Simulation summary

Compound & Case & Functional & Remark & Result \\
\hline
wurtzite CoO(0001) with 5.7 bridging OH per nm² (a model of cobalt's native oxide), carrying the product of RuCp2 → C10H9Ru* + H* (by C-H scission, and then H2O leaves to the gas, taking the surface's OH with it) & H2 adsorbed, 1.40 nm² periodic slab model & transition-state theory on HSE06-D3(BJ)//r2SCAN+rVV10 & not checked against measurements; the precursor's own reaction is doubtful & Arrhenius activation energy E$_a$,des for desorption of the intact molecule, T = 250 °C 0.04 eV; decadic logarithm of the molecular desorption rate constant in s⁻¹ at 150 °C 12.6; decadic logarithm of the molecular desorption rate constant in s⁻¹ at 250 °C 12.7; decadic logarithm of the molecular desorption rate constant in s⁻¹ at 350 °C 12.8; decadic logarithm of the molecular desorption rate constant in s⁻¹ at 450 °C 12.8 \\
H-terminated Si$_{0.5}$Ge$_{0.5}$(100)-(2×1) (one H per dimer atom) & reaction Si-H* + MoF6 → Si-F* + MoHF5, 1.22 nm² supercell, gas pressure 10 Pa & transition-state theory on rev-vdW-DF2//r2SCAN+rVV10 & this method missed its lab check on sticking probabilities; one random arrangement of the alloy; the path was followed in a higher electronic state & log10(k_−1/s⁻¹) for the reverse step at 250 °C 8.8; log10 of the reactive uptake coefficient at 250 °C -8.0 \\